First-principles data

Formula; Symmetry; System; Method; Remark; Result
cation-deficient wurtzite Zn0.67Mg0.33O with 2.08% of cation sites vacant to compensate Ce on 2.08% of cation sites; -; stress-free, one quasi-random Zn30Mg16CeO48 cell, uniform polarization reversal through the layered hexagonal structure; r2SCAN+rVV10; -; "average anion displacement during polarization switching, measured against the cations 1.246 angstrom; effective charge per anion over the polarisation reversal path -2.01 e"
ZrF4(100) in the β phase; -; ligand transfer F* + Ga(NMe2)3 → NMe2* + GaF(NMe2)2, which hands NMe2 to a top Zr atom (originally bonded to 6 F), 1.54 nm² cell; HSE06-D3(BJ)//r2SCAN+rVV10; "r2SCAN+rVV10 missed its lab check on barriers; a lower path may exist"; "activation energy from the adsorbed state 0.66 eV; transition-state energy relative to the separated reactants -1.12 eV; transition-state energy relative to the adsorbed products 0.10 eV"
Zn2SnO4 (P4122) with F on 3.12% of the O sites (1.5×10²¹ cm⁻³); -; periodic array of neutral dopants, site beside 3 Zn and 1 Sn, at the undoped r2SCAN lattice, site symmetry 1, no spin-orbit coupling; r2SCAN; "the same calculation in HSE06 missed its lab check; another form is close in energy, and other methods may prefer it"; "cc component of the optical mass tensor for undoped host bands rigidly filled to the same electron density 0.465 m_e; optical effective mass perpendicular to the c axis (undoped host, rigid bands, same electron concentration) 0.474 m_e"
β-Si3N4(0001) with surface densities of 6.0 nm⁻² for NH2 and 6.0 nm⁻² for NH; -; "band of the skeletal bend at CH bonded to two C and Hf (the lower in wavenumber of 2 such; 2 modes per cell) at the reacting site after the step N-H* + HfCp(NMe2)3 → N-Hf(C5H5)(NMe2)2* + HNMe2, 1.5 nm² cell"; rev-vdW-DF2; "not checked against measurements; the product may have lower forms"; IIR per cell (E ⊥ surface) 1.3 km/mol
bare diamond(100), with symmetric dimers (2×1); -; "C atom (in CH3O; bonded to 3 H and O) of reacted MeOH (split into CH3O (on C) and H (on C)), coverage 0.99 per nm²"; PBEsol ΔSCF on r2SCAN+rVV10 geometries; other products may be lower; "BE(C 1s) relative to E_vac of the surface prior to adsorption (single-line experimental calibration) 291.63 eV; C 1s chemical shift referenced to the substrate's own C 1s line 0.56 eV"
reaction TiCpCl3* → TiCpCl2* + Cl* on Si-terminated C54-TiSi2(111) precovered with 3.7 N(CH3)2 per nm²; -; 1.36 nm² cell; r2SCAN+rVV10//rev-vdW-DF2; "the same calculation in rev-vdW-DF2 missed its lab check on clean surfaces' barriers; the layer rearranges into a higher form than its reference, and a lower one may exist"; "ETS − EIS, with the adsorbed reactant as initial state 1.18 eV; transition-state level on the energy profile, with the gas-phase reactant as zero 0.48 eV"
reduced-density amorphous InGaZnO4 (ρ = 5.53 g cm⁻³); -; "metal with a share of the trapped electrons at an O vacancy holding one H (charge -1; with two electrons trapped on metals)"; HSE06 on r2SCAN geometries; "such values missed their lab check, which had only other elements; a learned potential made the glass; some sites may ionize in a larger cell; some sites aren't minima in HSE06; some sites include a lasting rearrangement of the glass; most sites are probably less stable than at charge +1"; magnitude of the ¹¹⁵In quadrupole coupling constant C_Q (e²qQ/h), mean of 3 sites bonded to 4 O and 1 H 285 MHz
(2×1)-reconstructed Si0.5Ge0.5(100) surface with each dimer atom terminated by one hydrogen atom; -; "etch step H(g) → H (on the site's neighbour Ge), with the surface's Ge-Ge parted (the first reaction of H• near the Ge-Ge back bond of (*Ge)(*Si)GeH2; once the site has reacted with 1 H2), near the site: one Ge that starts bonded to Si at 2.39, Ge at 2.43, Ge at 2.44 and Ge at 2.45 Å, 1.22 nm² cell"; r2SCAN+rVV10; "not checked against measurements; one random arrangement of the alloy"; energy change on forming the product from the separated reactants -0.86 eV
bixbyite In2O3; Ia-3; Os replacing In (OsIn), charge +2, spin 3/2, on the In site with 6 O at a mean 2.18 Å, about S6 symmetry, nucleus: In with 6 O at 2.10 to 2.33 Å, 3.37 Å from the atom with the most spin, mean of 6 alike; HSE06; the isotropic part lacks core polarization; "A(¹¹⁵In) principal value (smallest in magnitude) 52.0 MHz; intermediate-magnitude principal value of the ¹¹⁵In hyperfine tensor 52.5 MHz; largest-magnitude principal component of the indium-115 hyperfine interaction 60.7 MHz"
(CH3)3CNH2 adsorbed on Mo(110) precovered with 1.8 CH2CHCHCH2 per nm²; -; 1.12 nm² cell; rev-vdW-DF2; "this method missed its lab check on clean surfaces; the layer has a lower arrangement that the search missed"; "adsorption energy E_ads (negative = bound) -1.15 eV; ΔΔE_ads vs. clean surface (positive = weaker binding) 0.19 eV"
alpha-Al2O3; R-3c; Ge replacing Al complexed with C replacing Al (GeAl–CAl), charge -1, spin 1/2, about C3 symmetry, nucleus: Ge with 3 O at 1.89 Å and 1 C at 1.91 Å, part of the defect and with the most spin; DD-PBE0 on HSE06 geometries; "this charge is never the stable one; the isotropic part lacks core polarization"; "isotropic ⁷³Ge hyperfine constant -896 MHz; ⁷³Ge axial hyperfine parameter b (defined by A∥ = a + 2b) -21.1 MHz"
amorphous In-Ga-Zn oxide (In:Ga:Zn = 1:3:2); -; "Ga atom (neighbours O at 1.82, 1.83, 1.85 and 1.89 Å; nearest metal In at 3.01 Å; 4.78 Å from the defect) at an O vacancy holding one H (charge 0; as H on metal; the missing O was bonded to 1 In and 2 Ga; nearest metals Ga at 1.8 Å, Ga at 2.0 Å, In at 2.4 Å, Zn at 3.3 Å and In at 3.6 Å)"; HSE06 on r2SCAN geometries; "a learned potential made the glass; this form is never the stable one in HSE06"; "s contribution to the local spin moment in the PAW sphere 0.002 electrons; p-projected spin density integrated over the atomic PAW sphere 0.000 electrons; d spin density integrated over the atom's PAW sphere 0.002 electrons"
amorphous SiO2 carrying 2.1 O-bound trimethylsilyl groups and 2.1 OH on each square nanometer; -; etch step (*O)3Si(OH) + HF(g) + NH3(g) → (*O)2SiF(OH) + *OH + NH3(g) (HF breaking the Si-O back bond, with NH3 as the proton's relay), at the Si that starts bonded to O at 1.60, O at 1.61, O at 1.62 and O at 1.65 Å, whose 1.61 Å bond breaks, 1.45 nm² cell; RPBE//r2SCAN+rVV10; "r2SCAN+rVV10 missed its lab check on barriers; a lower path may exist; one patch of a glass that a learned potential made; one site of one small amorphous model"; "transition-state energy relative to the separated reactants 1.08 eV; backward activation energy Ea,b (adsorbed products as reference) 0.01 eV"
bare RuAl(110); -; ordered monolayer of the phosphonic acid C18H39O3P (R-PO(OH)2 → RPO3H* + ½ H2, R = octadecyl), 3.19 molecules per nm², 2 per cell; r2SCAN+rVV10 on rev-vdW-DF2 geometries; "this kind of calculation missed its lab check; r2SCAN+rVV10's magnetism here may be an artefact; such changes were mostly too negative"; Φ_coated − Φ_uncoated -1.59 eV
adsorbate-free Cu (111) facet; -; "surface Cu atom (bonded to 9 Cu, and to Mo of the adsorbate; 0.2 Å below the adsorbate-free surface's top heavy atom) beside the adsorbed product of the step MoF6 → MoF5* + F*, coverage 1.14 per nm²"; r2SCAN on r2SCAN+rVV10 geometries; "may be in another magnetic state; the product may have lower forms"; "ground-state QTAIM charge of Cu -0.10 e; q_Bader(Cu) with the core hole (hole charge included) 0.37 e"
scission of Al(C2H5)2(CH3O)* into Al(C2H5)2* and CH3O* on Al-terminated ZrAl3 (110) in the D0₂₃ (ZrAl3-type) structure; -; -; rev-vdW-DF2; "this method missed its lab check; a reactant or product has no intact minimum"; "ETS − EIS, with the adsorbed reactant as initial state 0.51 eV; transition-state level on the energy profile, with the gas-phase reactant as zero -1.57 eV"